DFT results

When a sheet of Cr2BrCl5 is calculated with GGA-PBEsol, the heat of formation is -1.1 eV/atom.
When SnGeS3Se in C2/m is calculated with LDA, the ρ_calc is 4.757 g/cc, the average nearest-neighbor distance ⟨dNN⟩ is 2.457 angstrom, the unit-cell edge length a is 12.30 angstrom, the unit-cell parameter b is 6.982 angstrom, the cell parameter along the c axis is 7.262 angstrom and the β (conventional cell) is 124.9 degrees.
When In5GaP3Sb3 in Pm is calculated with PBE+D4, the computed electronic band gap is 0.0 eV.
We ran GGA-PBEsol on neutral Va_La in hexagonal lanthanum oxysulphide (relative to the pure elements, supercell of 30 atoms) and found that its E_f is 12.4 eV.